Calculated properties

1. clean (100) surface of TiN, N atom (bonded to N) of intact adsorbed N2, adsorbate coverage of 0.86 per nm²: r²SCAN ΔSCF on r²SCAN+rVV10 geometries (remark: its lab check passed, but had no case like this) binding energy of the N 1s photoemission line (zero at the Fermi level, calibrated using one measured line) 399.58 eV, N 1s core-level shift with respect to the substrate line 2.36 eV, N 1s BE shift from the substrate line (initial-state part only) 2.96 eV, N 1s XPS shift due to final-state effects, measured from the substrate's own peak -0.60 eV
2. β-Si<sub>3</sub>N<sub>4</sub>(0001) termination carrying 6.0 NH<sub>2</sub> + 6.0 NH per nm², surface N atom (bonded to 2 H and Si, and to Zn of the adsorbate; donating an H bond to N; level with the adsorbate-free surface's top heavy atom) beside the adsorbed product of the step N-H* + ZnEt2 → N-ZnEt* + C2H6, adsorbate coverage of 0.67 per nm²: HSE06 ΔSCF on r²SCAN+rVV10 geometries (remark: its lab check passed, but had no case like this; the product may have lower forms) N 1s core ionization energy (relative to the vacuum level of the surface with no adsorbate, calibrated using one experimental peak) 402.55 eV, N 1s core-level shift with respect to the substrate line 2.11 eV